Calculated properties

formula, symmetry, system, theory, remark, result
ruthenium monosilicide, "Pm3̄m, cubic", Sc atom occupying a Ru lattice site (ScRu), r2SCAN, not checked against measurements; may not be converged with the cell's size, solution energy of Sc relative to bulk Sc and bulk Ru 2.17 eV
In substituting for Hf near the a-HfO₂/a-In₂O₃ interface, -, "0.4 Å from interface 1 in a-HfO₂, coordinated by 6 O", TASK, one site in one model; a metastable level in HSE06; not converged with the cell's size; the same calculation in HSE06 missed its lab check, (0/-1) charge transition level above the a-In₂O₃ VBM 0.50 eV
RP-phase Sr₅Ti₄O₁₃ with 1 Sn_Ti per 2 f.u., -, "zero stress, C2, axes of the ideal RP cell with a ≤ b", PBEsol on r2SCAN+rVV10 geometries, not checked against measurements, "average strontium Born charge along a 2.47 e; avg. Sr Born effective charge (BEC, bb component) 2.47 e; Born effective charge along c averaged over all Sr ions 2.66 e; average titanium Born charge along a 6.95 e; avg. Ti Born effective charge (BEC, bb component) 6.95 e; Born effective charge along c averaged over all Ti ions 6.20 e"
pristine molybdenum (110) substrate, -, "Ta atom (bonded to 5 F, and to Mo of the surface) of intact adsorbed TaF5, coverage = 0.89/nm2", PBEsol ΔSCF on r2SCAN+rVV10 geometries, "its lab check passed, but had no case like this; partly dissociated, with a bond stretched by over 18%; its calibration, in a metal, may not carry over; less sure for a transition metal in a compound", Ta 4f7/2 core-level binding energy relative to EF (calibrated against one experimental peak) 24.58 eV
"Si0.5Ge0.5(100)-(2×1), with one Cl on each dimer atom", -, "etch step Cl2(g) → Cl (held as an anion, near the surface but with no covalent bond to it) + Cl (on the site's own Ge and its neighbour Si), with the surface's Ge-Si (the named bond) parted (the first reaction of Cl2 near the Ge-Si dimer bond of (*Si)2(*SiCl)GeCl), near the site: one Si atom starts bonded to Cl at 2.04, Ge at 2.38, Ge at 2.39, Ge at 2.46 Å, 1.22 nm² cell", r2SCAN+rVV10, one random arrangement of the alloy, "r‡(Cl-Cl), bond cleaved in the reaction 2.11 Å; lower-bound estimate of the imaginary harmonic frequency at the transition state 78 cm^-1"
amorphous In-Ga-Zn-O (In:Ga:Zn = 2:1:3), -, "14 non-hydroxyl O atoms (those within 4 Å of the defect) at two interstitial H from a split H2 (charge 0; as one H on metal and a hydroxyl; the metals nearest to either H are Zn at 1.7 Å, Zn at 1.8 Å, Zn at 2.2 Å, In at 2.6 Å and In at 2.8 Å)", r2SCAN, not checked against measurements; a learned potential made the glass, "mean O 1s binding energy shift in the initial-state approximation, relative to the same atoms without the defect 0.00 eV"
"thermal ALD of iridium on Ir(111) with Ir(CH₂CHCH₂)(CO)₃ as the precursor, followed by CH₃CH₂I and then H₂", -, "doses: 10 Pa for 2 s then 100 Pa for 10 s then 100 Pa for 10 s, with 5 s purges", a mean-field microkinetic model on r2SCAN+rVV10//rev-vdW-DF2 (worse than guessing on published processes), "this model missed its lab check; the model has no sink for the precursor's carbon, so any that stays limits growth; unlimited, CVD-like growth from an endless supply of gas, with solid C favoured", net growth per cycle (GPC) of Ir at 200 °C 110 atoms/nm²; net growth per cycle (GPC) of Ir at 400 °C 220 atoms/nm²
cubic Y2O3, Ia-3, "Zn on Y's site, charge +2, spin 3/2, on the Y site with 6 O at a mean 2.28 Å, about C3 symmetry, nucleus: O with 1 Zn at 1.94 Å and 3 Y at 2.30 to 2.36 Å, 2.91 Å from the atom with the most spin, mean of 3 alike", PBEsol on HSE06 geometries, "a lower, rearranged state exists; the ground state is unsure", "isotropic hyperfine interaction with the oxygen-17 nucleus -1.19 MHz; axial component of the ¹⁷O hyperfine tensor, (A∥ − A_iso)/2 -3.56 MHz; eQV_zz/h at the ¹⁷O nucleus -3.06 MHz; ∫(ρ↑ − ρ↓) dV over the atom's Voronoi cell 0.077 electrons"
the reaction Si3H8* → SiH3SiH2* + SiH3* on Si-terminated TaSi2(10-12) precovered with 7.9 CH3O per nm², -, 1.53 nm² cell, RPBE//rev-vdW-DF2, "the surface itself rearranges; the layer rearranges into a lower form than its reference; an adsorbed state may be short-lived; it may split as it lands; the layer has a lower arrangement that the search missed; counts from the reactant's rearranged layer; the top may be too high, as its layer is in a higher form than the reactant's; the search may have missed a lower arrangement of the layer; may include a further rebuilding of the surface; getting through the layer probably has a higher barrier; only an estimate, as no saddle converged; the reactant is unbound in this method, so this means little", "ETS − EIS, with the adsorbed reactant as initial state 2.85 eV"
arsenic triselenide, "C2/m, monoclinic", "Ag atom occupying an As lattice site (AgAs), 4i Wyckoff site, 6 Se neighbours, mean distance 2.68 Å", r2SCAN+rVV10 with HSE06 band edges, a further charge may be stable; this method missed its lab check, highest stable charge q 0.00 e
amorphous In-Ga-Zn-O (In:Ga:Zn = 10:1:1), -, "O atom (neighbours In at 2.11 Å (which has 4 O), In at 2.16 Å (5 O), In at 2.30 Å (5 O), In at 2.42 Å (6 O)), melt-quench model no. 6, without defects, 1 eV smearing, energy calibration from the experimental ZnO peak position", r2SCAN with half a core hole, not checked against measurements; a learned potential made the glass, O K-edge XAS peak cross-section (1st of 2 peaks) 1.03 Mb; O K-edge XAS intensity at the top of peak 2 of 2 (as a cross section) 0.95 Mb
zircon-type ZrSiO₄, -, "N–N defect pair (NO–NO), charge -1, spin 1/2, about C1 symmetry, nucleus: N with 1 Si at 1.71 Å and 2 Zr at 2.16 to 2.26 Å, part of the defect and with the most spin", r2SCAN on HSE06 geometries, this charge is never the stable one, ¹⁴N nuclear quadrupole coupling constant 5.19 MHz; ∫(ρ↑ − ρ↓) dV over the atom's Voronoi cell 0.741 electrons
organosilicate glass (SiCOH) with CH3/Si = 1 (Si₂₂C₂₂O₃₃H₆₆ model), -, "reaction Si-CH3 + HBr → Si-Br + CH4 of one molecule with one Si-CH3 bond, d(Si–C) = 1.84 Å for a single typical bond, Si–O = 1.62, 1.63, 1.63 Å and Si–C = 1.84 Å at the attacked Si, leaving C bound to 3 H and 1 Si at 111°, 111°, 111° to the bond", PBE0-D3(BJ) on r2SCAN+rVV10 geometries, the same calculation in r2SCAN+rVV10 missed its lab check on reaction energies; the glass is a bond-switching model, "reaction energy (relative to the gas-phase molecule and pristine glass, by-product in the gas phase, negative if exothermic) -1.01 eV"
amorphous In-Zn oxide (In:Zn = 1:1), -, "In atom (neighbours O at 2.10, 2.17, 2.18 and 2.20 Å; H at 1.83 Å; nearest metal In at 3.25 Å; 1.83 Å from the defect) at an O vacancy holding one H (charge 0; as H on metal; the missing O was bonded to 3 In; nearest metals In at 2.0 Å, In at 2.3 Å, Zn at 2.8 Å, In at 2.8 Å and Zn at 3.2 Å)", r2SCAN, not checked against measurements; a learned potential made the glass; it may ionize in a larger cell; this method's Ga and In couplings were 30 to 70% too small in two measured radicals; the isotropic part lacks core polarization; this form is never the stable one in HSE06, ¹¹⁵In isotropic hyperfine coupling constant -52.2 MHz; principal ¹¹⁵In hyperfine coupling constant of least magnitude -46.0 MHz; middle eigenvalue of the In-115 hyperfine matrix (ordered by magnitude) -54.6 MHz; ¹¹⁵In hyperfine interaction along the principal axis of strongest coupling -56.1 MHz
bare Rh(111), -, "Cl atom (in Cl4Ta; bonded to Ta, and to Rh of the surface; one of 3 alike) of the adsorbed product of the step TaCl5 → TaCl4* + Cl*, coverage 1.01 per nm²", RPBE ΔSCF on r2SCAN+rVV10 geometries, not checked against measurements; the product may have lower forms, "ΔEB(Cl 2p3/2) + Φ(adsorbate-free surface), relative to the average over 5 Cl bonded to Ta in gaseous TaCl₅ -2.27 eV"
tetragonal strontium titanate, "I4/mcm, tetragonal", "vanadium atom occupying a Ti lattice site, charge -1, spin 1, about C1 symmetry, nucleus: Ti with 6 O at 1.84 to 2.04 Å, 3.85 Å from the atom with the most spin", DD-PBE0 on HSE06 geometries, not checked against measurements; some of the distortion may be the host's own, ⁴⁷Ti QCC -11.2 MHz
BiSbTe₃, "P2/m, monoclinic", "Sn atom occupying a Bi lattice site (SnBi), atomically ordered alloy, each species in equilibrium with its pure elemental phase", r2SCAN+rVV10 with HSE06 band edges, an unsure finite-size correction; not checked against measurements, energy of defect formation with the Fermi level at the gap centre 0.01 eV; defect charge state q (EF at midgap) -1 e
the reaction Si2H6* → 2 SiH3* on Si-terminated IrSi(011) (axes b < a < c) precovered with 5.1 F per nm², -, 1.57 nm² cell, rev-vdW-DF2, "this method missed its lab check on clean surfaces' barriers; only an estimate, as no saddle converged; further bonds break past the saddle", activation energy of the reverse reaction from the separately adsorbed products 3.16 eV
α-antimony telluride, -, Li interstitial (Liᵢ), r2SCAN+rVV10, -, "net atomic charge of Li from Bader analysis, defect charge state +1 0.88 e"
bare W(110), -, "Cl atom (in Cl4Ta; bonded to Ta, and to W of the surface; one of 3 alike) of reacted TaCl5 (split into Cl4Ta (on W) and Cl (on W)), coverage 0.88 per nm²", RPBE ΔSCF on r2SCAN+rVV10 geometries, not checked against measurements; other products may be lower, "ΔEB(Cl 2p3/2) + Φ(adsorbate-free surface), relative to the average over 5 Cl bonded to Ta in gaseous TaCl₅ -2.18 eV"
Ga-Zn-O in the amorphous phase (Ga:Zn at. ratio 2:1), -, "O atom (bonded to 2 Ga and 1 Zn; 2.95 Å from the defect) at interstitial H (charge -1; as H on metal; nearest metals Ga at 1.6 Å, Zn at 1.8 Å, Zn at 3.0 Å, Ga at 3.4 Å and Ga at 3.4 Å)", HSE06 on r2SCAN geometries, such values missed their lab check; a learned potential made the glass; usually not the lowest form at this charge, C_Q(¹⁷O) 5.94 MHz
elementary step Al(CH₃)₃Cl(ads) + ZrCl₃(ads) → Al(CH₃)₂Cl(ads) + Zr(CH₃)Cl₃(ads) on Al-terminated D0_23 ZrAl₃(110), -, -, RPBE//rev-vdW-DF2, this method puts whole depositions too far uphill, "surface reaction energy ΔE, each adsorbate in its own cell -0.74 eV"
AlSb, F-43m, "interstitial Fe, neutral, 2 unpaired electrons, 1e20 defects/cm³", PBEsol (partly with r2SCAN force constants) + T-matrix and Boltzmann transport, the same calculation in r2SCAN missed its lab check; leaves out scattering by the defect's spin or reorientation, average phonon-defect scattering rate at 0.5 THz 0.077 ns⁻¹; average phonon-defect scattering rate at 1 THz 2.0 ns⁻¹; average phonon-defect scattering rate at 1.5 THz 33 ns⁻¹; average phonon-defect scattering rate at 2 THz 34 ns⁻¹; average phonon-defect scattering rate at 3 THz 65 ns⁻¹
ordered Hf₀.₅Zr₀.₅O₂, "Pc, monoclinic", "Ta–H defect pair (Ta_Hf–Hᵢ), polar o-phase, Hf/Zr on alternating (001) planes, q = -1, defect point group C1", PBEsol at r2SCAN's lattice, -, H–Ta bond length at the defect 1.832 Å